DFT results

r²SCAN predicts that spinel ZnIn2O4 in Fd-3m has a density of 6.71 g/cc, a formation energy ΔEcp relative to the most competing phases of 33 meV/atom and an atomisation energy per atom of 4.28 eV per atom.

r²SCAN gives RhLaGe₂ in Cmcm, No. 63 a density of 7.76 g/cc, a formation energy ΔEcp relative to the most competing phases of -13 meV/atom, an atomisation energy per atom of 5.21 eV per atom and an electronic density of states at the Fermi level N(EF) of 0.44 per eV per atom.

r²SCAN predicts that BiNi₂S in Pmma, No. 51 has a density of 8.13 g/cc, a formation energy ΔEcp relative to the most competing phases of 45 meV/atom, an atomisation energy per atom of 3.85 eV per atom and an electronic density of states at the Fermi level N(EF) of 0.52 per eV per atom.

r²SCAN gives Cr3Rh3S8 in P-1 a density of 5.21 g/cc, a formation energy ΔEcp relative to the most competing phases of 58 meV/atom, an atomisation energy per atom of 4.38 eV per atom and an electronic density of states at the Fermi level N(EF) of 0.30 per eV per atom.

r²SCAN predicts that ordered Sr₀.₅Ca₀.₅Pb₃ in P4/mmm, No. 123 has a density of 9.32 g/cc, a formation energy ΔEcp relative to the most competing phases of 8 meV/atom, an atomisation energy per atom of 3.02 eV per atom and an electronic density of states at the Fermi level N(EF) of 0.28 per eV per atom.

r²SCAN predicts that ScLiRb₂F₆ in Fm-3m, No. 225 has a density of 3.90 g/cc, a formation energy ΔEcp relative to the most competing phases of -7 meV/atom and an atomisation energy per atom of 4.84 eV per atom.

r²SCAN+rVV10 gives SnGa₂GeS₆ in Fdd2, No. 43 a density of 3.68 g/cc, a formation energy ΔEcp relative to the most competing phases of 48 meV/atom and an atomisation energy per atom of 3.80 eV per atom. When it is measured, the density is 3.651 g/cm³ (orthorhombic, calculated from X-ray cell).

r²SCAN gives orthorhombic SnTi₃ a density of 6.03 g/cc, a formation energy ΔEcp relative to the most competing phases of 5 meV/atom, an atomisation energy per atom of 4.67 eV per atom and an electronic density of states at the Fermi level N(EF) of 0.71 per eV per atom. As measured, SnTi3 (P63/mmc) has a density of 6 g/cm³.